Simulation summary

formula & symmetry & system & method & remark & equilibrium activation energy for diffusion by the Pd vacancy mechanism, relative to its most stable site (Pd-rich limit) [eV] & Q (V_Pd mechanism, equilibrium, Si-rich, from the most stable site) [eV] \\
\hline
Pd2Si & P-62m & In in solid solution, rich limits set by the pure elements or spontaneous vacancies, ignoring other compounds & r2SCAN & this method missed its lab check; this route is in doubt & 5.45 & 1.54 \\